DFT results

compound & space group & theory & result \\
\hline
P$_2$S$_6$Zn$_2$ & P$\bar{1}$ & r2SCAN+rVV10 & net magnetization 0.0 μB per atom \\
Mg$_{22}$ScTb$_6$ & Fm$\bar{3}$m & r²SCAN & volume per atom 25 Å^3/atom \\